| compound | space group | case | theory | remark | result |
|---|---|---|---|---|---|
| GdO6Rb3Sc2 | I-42d | - | r²SCAN | - | density 4.13 g/cm³; energy above competing phases 71 meV/atom; cohesive energy 5.45 eV/atom |
| (221) BeO3Th surface | Pm-3m | - | r²SCAN | - | surface energy 0.79 J/m2 |
| Pt3GeO8 | C2/m | - | r²SCAN | - | volume 10.4 Å³/atom |
| Li28Zr17N32 | Cm | - | r²SCAN | - | shear modulus 103 GPa; Young's modulus 248 GPa |
| Be(HCO3)2 | C2/c | - | r²SCAN+rVV10 | - | magnetic moment 0.00 μB/atom |
| Ca2NdCd2 | P4/mbm | face: (0 0 1) | r²SCAN, with faces that a learned potential relaxed and DFT didn't | - | formation energy of a 5 nm particle, from slabs that a learned potential relaxed and DFT didn't -0.043 eV per atom |
| O2P6Sr11 | C2 | - | HSE | - | theoretical band gap 1.75 eV |
| CsRb2 | Fd-3m | - | r²SCAN | - | shear modulus 1 GPa; Young's modulus 3 GPa |
| ordered Ba0.75Sr0.25Ag2SiS4 | P-42m | - | r²SCAN+rVV10 | - | magnetic moment 0.00 μB/atom |
| CrSnAs2 | I212121 | - | HSE06+D3 | the magnetic order is undecided | largest atomic moment 3.47 μB; magnetisation 0.49 T; lead of parallel spins over the best other order 2 meV per magnetic atom |
| (100) As2Ca2O7 surface | P2_1 | - | r²SCAN | - | surface energy 0.74 J/m2 |
| Ac2O3 | P-3m1 | (01-11) surface | HSE06, as a correction to r²SCAN | - | ionisation energy by HSE06 at the most stable face 5.53 eV; electron affinity by HSE06 0.57 eV |
| O7PbSm2Zr | P4_122 | - | r²SCAN | - | density 7.67 g/cm³; energy above competing phases 8 meV/atom |
| C2Cu2Ti3 | R-3m | - | r²SCAN | - | density 5.75 g/cm³; energy above competing phases 102 meV/atom; cohesive energy 5.85 eV/atom; states at Fermi level 0.36 per eV per atom |
| ScRu2Sb | Fm-3m | elements: metals | r²SCAN+rVV10 | - | energy of the cheapest swap of two unlike atoms 2.23 eV |
| (11-21) GaMgRh2 surface | P6_3/mmc | - | r²SCAN | - | work function 4.38 eV |